r2SCAN run on Sc4CoRhCu2 (space group R-3m) finished: spectral extent of optical hyperbolicity = 0.00 eV, average interband ε₂ between 800 and 2500 nm = 28
r2SCAN run on Ag-Au-Bi compound AgAu2Bi2 (space group P4/mbm) finished: spectral extent of optical hyperbolicity = 0.00 eV, average interband ε₂ between 800 and 2500 nm = 46
r2SCAN run on La2Pt4AuAl3 (space group P-4m2) finished: spectral extent of optical hyperbolicity = 0.00 eV, average interband ε₂ between 800 and 2500 nm = 46
r2SCAN run on Sc-Sn compound ScSn2 (space group Cmmm) finished: spectral extent of optical hyperbolicity = 0.00 eV, average interband ε₂ between 800 and 2500 nm = 45
r2SCAN run on Y-Mg-Al compound Y5MgAl3 (space group P6_3/mcm) finished: spectral extent of optical hyperbolicity = 0.00 eV, average interband ε₂ between 800 and 2500 nm = 36
r2SCAN run on Sc-Ag-Zn compound Sc2Ag2Zn15 (space group R-3m) finished: spectral extent of optical hyperbolicity = 0.00 eV, average interband ε₂ between 800 and 2500 nm = 46
r2SCAN run on SrMg2In (space group P4/nmm) finished: spectral extent of optical hyperbolicity = 0.05 eV, average interband ε₂ between 800 and 2500 nm = 33
r2SCAN run on Ba-Sr-Mg compound BaSr3Mg8 (space group P3m1) finished: spectral extent of optical hyperbolicity = 0.00 eV, average interband ε₂ between 800 and 2500 nm = 45
r2SCAN run on Pt-Ag-Au compound Pt3Ag2Au (space group P-3m1) finished: spectral extent of optical hyperbolicity = 0.00 eV, average interband ε₂ between 800 and 2500 nm = 30
r2SCAN run on Pd-Pt-Sn compound Pd2PtSn2 (space group Cmc2_1) finished: spectral extent of optical hyperbolicity = 0.00 eV, average interband ε₂ between 800 and 2500 nm = 28
r2SCAN run on strontium platinum gallium germanide SrPtGaGe2 (space group I-4m2) finished: spectral extent of optical hyperbolicity = 0.00 eV, average interband ε₂ between 800 and 2500 nm = 30
r2SCAN run on yttrium titanium iridium silicide Y2TiIr3Si4 (space group P-4m2) finished: spectral extent of optical hyperbolicity = 0.00 eV, average interband ε₂ between 800 and 2500 nm = 31
r2SCAN run on Ca-Mg-Ni compound CaMg3Ni2 (space group P6/mmm) finished: spectral extent of optical hyperbolicity = 0.00 eV, average interband ε₂ between 800 and 2500 nm = 25
r2SCAN run on Sc-Zr-Zn compound ScZrZn6 (space group P-6m2) finished: spectral extent of optical hyperbolicity = 0.00 eV, average interband ε₂ between 800 and 2500 nm = 50
r2SCAN run on Sr-Pd-In compound SrPd2In (space group R-3m) finished: spectral extent of optical hyperbolicity = 0.11 eV, average interband ε₂ between 800 and 2500 nm = 7.1
r2SCAN run on Sc2MgPd4In (space group P4/mmm) finished: spectral extent of optical hyperbolicity = 0.00 eV, average interband ε₂ between 800 and 2500 nm = 24
r2SCAN run on Y-Cu-Zn compound YCu6Zn6 (space group Immm) finished: spectral extent of optical hyperbolicity = 0.00 eV, average interband ε₂ between 800 and 2500 nm = 65
r2SCAN run on Mg-Ir-Al compound Mg3Ir4Al7 (space group C2/m) finished: spectral extent of optical hyperbolicity = 0.00 eV, average interband ε₂ between 800 and 2500 nm = 34
r2SCAN run on Zr3Mn2Fe (space group P4/mmm) finished: spectral extent of optical hyperbolicity = 0.00 eV, average interband ε₂ between 800 and 2500 nm = 27
r2SCAN run on Ca-Cu compound CaCu5 (space group P6/mmm) finished: spectral extent of optical hyperbolicity = 0.00 eV, average interband ε₂ between 800 and 2500 nm = 21
r2SCAN run on La-Rh-Pd-Sn compound La2RhPd3Sn4 (space group P-4m2) finished: spectral extent of optical hyperbolicity = 0.00 eV, average interband ε₂ between 800 and 2500 nm = 30
r2SCAN run on Nb-Mo-In compound Nb12MoIn3 (space group Pmmm) finished: spectral extent of optical hyperbolicity = 0.00 eV, average interband ε₂ between 800 and 2500 nm = 65
r2SCAN run on barium nickel copper silicide BaNiCuSi (space group P-3m1) finished: spectral extent of optical hyperbolicity = 0.04 eV, average interband ε₂ between 800 and 2500 nm = 18
r2SCAN run on Hf-Zr-In compound Hf4ZrIn (space group C2/m) finished: spectral extent of optical hyperbolicity = 0.00 eV, average interband ε₂ between 800 and 2500 nm = 48